Q: What does r²SCAN give for interstitial In in TiTaN2 (I41/amd) (an ordered alloy) (remark: not checked against measurements; it pushes an atom of Ti off its site)?
A: The heat of solution of In from bulk indium is 12.15 eV.

Q: What does PBEsol on r2SCAN geometries give for Pd_i in amorphous W$_{50}$Si$_{20}$N$_{30}$ (geometry-optimized from the largest cavities, site average) (remark: not checked against measurements; a learned potential made the glass)?
A: The insertion energy relative to bulk Pd is -0.20 eV.

Q: What does PBEsol on r2SCAN geometries give for Ag_i in amorphous Si$_{4}$O$_{5}$N$_{2}$ (q = 0, average of the lowest-energy sites of the cells) (remark: not checked against measurements; a learned potential made the glass; charge or spin leaves the guest in some cells)?
A: The insertion energy relative to bulk Ag is 2.03 eV and the insertion energy relative to an isolated Ag atom is -1.06 eV.

Task: estimate the RPBE on rescaled r2SCAN geometries result for F trapped at a vacancy of Ti in Ti2CN (I41/amd) (F next to 5 Ti and 1 C, host C displaced off the lattice sites, including the vacancy's formation, F taken from F2 gas, removed Ti referred to the pure element) (remark: not checked against measurements).
Answer: dissolution energy neglecting zero-point vibrations 2.44 eV and heat of solution with the ZPE correction calculated in r2SCAN 2.46 eV

Q: What does RPBE on rescaled r2SCAN geometries give for He bound to the Os vacancy in AlOs (Pm$\bar{3}$m, #221) (He coordinated by 8 Al and 6 Os, vacancy formation energy included, He referenced to He gas and removed Os to elemental Os) (remark: not checked against measurements)?
A: The dissolution energy neglecting zero-point vibrations is 2.91 eV and the heat of solution with the ZPE correction calculated in r2SCAN is 2.99 eV.

Q: What does PBEsol on r2SCAN geometries give for Y on Si's site in IrSi (Pnma) (remark: not checked against measurements)?
A: The heat of solution of yttrium (references: bulk Y and bulk Si) is 1.88 eV.

Task: estimate the PBEsol on r2SCAN geometries result for Be at an interstitial site in B$_{2}$Hf (P6/mmm, #191) (remark: not checked against measurements; may not be converged with the cell's size; it pushes an atom of B off its site).
Answer: heat of solution of Be from bulk beryllium 6.50 eV

Task: estimate the PBEsol on r2SCAN geometries result for an added Ca atom in a-SiOCN (11% H) (+2 charge state, Fermi level at the middle of the gap, averaged over supercells using the most stable site in each) (remark: not checked against measurements; the glass is a bond-switching model).
Answer: insertion energy relative to bulk Ca -1.24 eV and insertion energy relative to an isolated Ca atom -3.34 eV